Relaxed structures from a DFT study of a recoiling As atom in AlAs (F-43m); bonded to 4 Al, 144-atom cell at 0 K, 68° from pointing at a bonded neighbour, on a line that passes 2.1 Å from the Al atom 4.2 Å ahead

They can include metastable forms, forms that only their symmetry keeps from distorting, and reference structures, such as a clean host or a free molecule. Many lattices were held, and may come from another functional. Learned potentials proposed many of the starting structures, and made any amorphous part.

A supercell after a recoil (72 Al and 72 As atoms), relaxed in r2SCAN:
144
Lattice="11.3525 -8.5144 -8.5144 11.3525 -8.5144 8.5144 -11.3525 -8.5144 8.5144" pbc="T T T"
As 10.033 -9.844 -7.022
Al 11.419 -11.289 -5.609
Al 8.605 -8.442 -5.59
As 10.02 -12.699 -4.166
As 12.816 -9.875 -4.19
As 7.195 -9.839 -4.143
Al 14.386 -11.245 -2.877
Al 17.126 -14.166 -2.771
Al 5.759 -8.421 -2.76
Al 5.756 -14.101 -2.742
Al 11.464 -14.089 -2.747
Al 8.602 -11.285 -2.741
As 12.938 -12.652 -1.398
As 7.192 -7.026 -1.351
As 4.342 -15.53 -1.327
As 10.02 -15.506 -1.319
As 15.684 -15.547 -1.341
As 7.181 -12.701 -1.313
As 4.342 -9.855 -1.346
As 10.031 -9.86 -1.34
As 4.348 -4.182 -1.34
Al 11.529 -11.244 0.031
Al 2.903 -8.44 0.04
Al 0.148 -16.971 0.102
Al 5.745 -16.948 0.113
Al 11.39 -16.933 0.135
Al 17.122 -16.945 0.074
Al 2.924 -14.105 0.086
Al 8.609 -14.106 0.118
Al 14.289 -14.089 0.064
Al 0.052 -11.27 0.066
Al 5.757 -11.272 0.085
Al 8.607 -8.442 0.068
Al 0.074 -5.591 0.059
Al 5.76 -5.627 0.055
Al 2.941 -2.773 0.1
As 15.752 -12.654 1.419
As 4.361 -18.393 1.546
As 15.695 -18.343 1.514
As 1.549 -15.528 1.537
As 12.854 -15.507 1.5
As 18.538 -15.549 1.511
As -1.34 -12.701 1.495
As 4.33 -12.688 1.52
As 10.07 -12.656 1.474
As 7.186 -9.855 1.49
As 1.472 -9.834 1.467
As 4.338 -7.06 1.452
As -1.377 -7.005 1.454
As 1.495 -4.195 1.492
As 9.948 -18.354 1.57
As 7.164 -15.536 1.553
Al 14.325 -11.247 2.833
Al 5.777 -19.911 2.897
Al 11.426 -19.782 2.926
Al 14.267 -16.926 2.924
Al 0.088 -14.097 2.915
Al 11.423 -14.109 2.921
Al 17.115 -14.085 2.885
Al -2.745 -11.28 2.939
Al 2.901 -11.23 2.893
Al 8.641 -11.25 2.89
Al 0.04 -8.428 2.893
Al 5.761 -8.441 2.904
Al 2.895 -5.683 2.864
Al -2.754 -5.585 2.922
Al 17.108 -19.733 2.962
Al 2.931 -16.987 2.977
Al 8.471 -17.003 3.045
Al 5.783 -14.071 2.953
As 10.07 -21.269 4.321
As 12.841 -18.352 4.339
As -1.335 -15.516 4.327
As 9.968 -15.537 4.347
As 15.703 -15.51 4.324
As -4.176 -12.694 4.339
As 12.879 -12.664 4.285
As 1.433 -12.584 4.306
As 7.187 -12.629 4.33
As -1.367 -9.818 4.344
As 4.321 -9.834 4.33
As 10.097 -9.841 4.276
As -4.175 -6.993 4.348
As 1.465 -7.036 4.324
As 7.204 -7.049 4.321
As 4.331 -4.324 4.253
As 15.697 -21.171 4.368
As 7.075 -18.551 4.44
As 4.24 -15.389 4.403
Al 8.618 -19.912 5.734
Al 0.063 -16.955 5.734
Al 8.563 -14.079 5.727
Al 14.277 -14.091 5.731
Al 11.46 -11.274 5.733
Al 8.659 -8.444 5.724
Al 11.471 -22.662 5.76
Al 14.258 -19.77 5.767
Al 11.403 -16.95 5.761
Al -2.756 -14.105 5.753
Al 2.818 -13.941 5.757
Al -5.583 -11.271 5.762
Al 0.043 -11.21 5.77
Al 5.749 -11.228 5.756
Al -2.764 -8.402 5.779
Al 2.891 -8.43 5.76
Al 5.268 -18.684 6.243
As 4.958 -16.384 6.562
As 9.967 -18.388 7.148
As 12.843 -15.515 7.144
As 1.409 -15.421 7.116
As 10.085 -24.097 7.183
As 7.261 -21.351 7.181
As 12.851 -21.205 7.181
As -1.362 -12.652 7.169
As 10.005 -12.686 7.156
As 4.325 -12.626 7.196
As 12.886 -9.88 7.18
As -4.186 -9.831 7.19
As 1.464 -9.823 7.21
As 7.202 -9.831 7.151
As 7.114 -15.389 7.28
Al 5.874 -19.763 8.484
Al 3.045 -16.57 8.474
Al 8.657 -22.712 8.607
Al 8.542 -16.986 8.586
Al 0.033 -14.058 8.608
Al -2.773 -11.256 8.606
Al 2.904 -11.223 8.614
Al 8.615 -11.235 8.579
Al 5.763 -13.942 8.704
As 1.697 -18.276 9.826
As 7.189 -18.388 10.049
As -1.316 -15.549 10
As -4.151 -12.751 9.969
As 1.499 -12.673 10.017
As 4.401 -15.42 10.11
As 7.221 -12.584 10.079
Al 0.192 -16.953 11.34
Al -2.736 -14.141 11.422
Al 5.784 -16.953 11.456
Al 2.91 -14.059 11.485
As 4.354 -18.378 12.844
As 1.536 -15.552 12.849
Al 2.947 -16.967 14.274

A supercell after a recoil (72 Al and 72 As atoms), relaxed in r2SCAN:
144
Lattice="11.3525 -8.5144 -8.5144 11.3525 -8.5144 8.5144 -11.3525 -8.5144 8.5144" pbc="T T T"
As 10.028 -9.875 -7.012
Al 11.44 -11.302 -5.592
Al 8.612 -8.445 -5.598
As 15.694 -12.661 -4.151
As 12.878 -9.853 -4.161
As 7.175 -9.835 -4.168
As 10.033 -12.646 -4.092
Al 17.118 -14.107 -2.766
Al 5.755 -8.418 -2.763
Al 5.717 -14.107 -2.71
Al 11.464 -14.094 -2.725
Al 8.587 -11.238 -2.718
Al 14.331 -11.204 -2.715
As 4.338 -4.173 -1.361
As 4.315 -15.545 -1.315
As 10.043 -15.512 -1.311
As 15.74 -15.524 -1.315
As 7.171 -12.685 -1.328
As 12.909 -12.643 -1.319
As 4.335 -9.843 -1.345
As 10.018 -9.829 -1.322
As 7.168 -7.005 -1.34
Al 0.063 -16.957 0.061
Al 5.755 -16.973 0.076
Al 11.451 -16.955 0.095
Al 17.157 -16.954 0.08
Al 2.905 -14.117 0.086
Al 8.594 -14.104 0.087
Al 14.305 -14.104 0.084
Al 5.747 -11.268 0.081
Al 11.436 -11.261 0.081
Al 0.097 -11.234 0.07
Al 2.89 -8.424 0.075
Al 8.584 -8.426 0.079
Al 0.053 -5.652 0.062
Al 5.736 -5.595 0.072
Al 2.88 -2.792 0.061
As -0.45 -7.879 1.11
As 4.314 -18.396 1.471
As 10.031 -18.391 1.505
As 15.647 -18.3 1.475
As 7.203 -15.575 1.488
As 1.471 -15.534 1.485
As 12.847 -15.492 1.491
As 18.576 -15.523 1.481
As 4.406 -12.776 1.496
As -1.318 -12.668 1.488
As 10.01 -12.674 1.493
As 15.726 -12.643 1.46
As 1.675 -10.012 1.536
As 12.91 -9.857 1.453
As 7.161 -9.842 1.496
As 4.321 -7.005 1.507
As 1.469 -4.218 1.497
Al 5.744 -19.804 2.884
Al 11.468 -19.807 2.905
Al 17.008 -19.68 2.944
Al 2.895 -16.964 2.872
Al 8.611 -16.967 2.925
Al 14.256 -16.905 2.909
Al 5.812 -14.17 2.921
Al 0.081 -14.106 2.916
Al 11.424 -14.092 2.914
Al 17.169 -14.086 2.878
Al -2.737 -11.262 2.904
Al 8.586 -11.26 2.908
Al 14.301 -11.26 2.908
Al 5.744 -8.428 2.918
Al 2.9 -5.593 2.932
Al 3.044 -11.387 2.954
Al -2.973 -5.381 3.144
Al 0.331 -8.665 3.151
As 10.037 -21.245 4.288
As 15.683 -21.215 4.335
As 7.147 -18.408 4.319
As 12.872 -18.37 4.313
As 4.299 -15.567 4.305
As -1.329 -15.532 4.336
As 10.024 -15.54 4.327
As 15.741 -15.506 4.275
As -4.15 -12.677 4.332
As 7.186 -12.704 4.327
As 12.875 -12.673 4.295
As 10.026 -9.818 4.277
As 7.178 -7.011 4.326
As 1.516 -12.715 4.35
As -1.338 -9.9 4.411
As 4.367 -9.865 4.362
As -4.214 -7.024 4.431
As 1.568 -7.009 4.434
Al 11.456 -22.63 5.738
Al 8.627 -19.818 5.683
Al 5.713 -16.976 5.697
Al 11.46 -16.956 5.741
Al 8.586 -14.137 5.743
Al 14.318 -14.103 5.68
Al 11.428 -11.249 5.681
Al 8.605 -8.433 5.737
Al 14.269 -19.789 5.753
Al 0.085 -16.952 5.751
Al -2.749 -14.117 5.757
Al 2.939 -14.121 5.756
Al -5.578 -11.27 5.757
Al 0.096 -11.316 5.796
Al 5.793 -11.279 5.765
Al -2.728 -8.423 5.797
Al 2.974 -8.447 5.814
As 7.168 -21.163 7.139
As 9.998 -18.405 7.09
As 7.116 -15.615 7.126
As 12.913 -15.492 7.081
As 10.054 -12.676 7.084
As 10.011 -24.028 7.153
As 12.851 -21.205 7.172
As 1.564 -15.587 7.161
As -1.31 -12.742 7.197
As 4.366 -12.707 7.169
As -4.152 -9.866 7.184
As 1.511 -9.866 7.189
As 7.222 -9.866 7.177
As 12.835 -9.862 7.152
Al 3.018 -17.026 8.523
Al 8.61 -22.591 8.582
Al 5.79 -19.727 8.577
Al 8.677 -16.907 8.584
Al 0.13 -14.153 8.599
Al 5.804 -14.111 8.593
Al -2.736 -11.296 8.596
Al 2.947 -11.283 8.585
Al 8.625 -11.325 8.591
As 9.171 -14.673 9.618
As 7.215 -18.311 9.992
As 4.385 -15.57 9.969
As -1.324 -15.539 9.991
As -4.176 -12.708 10
As 1.536 -12.713 9.998
As 7.035 -12.541 10.05
Al 0.116 -16.932 11.391
Al 5.793 -16.935 11.439
Al -2.75 -14.131 11.406
Al 2.945 -14.142 11.406
As 4.365 -18.363 12.846
As 1.526 -15.542 12.837
Al 2.927 -16.965 14.269
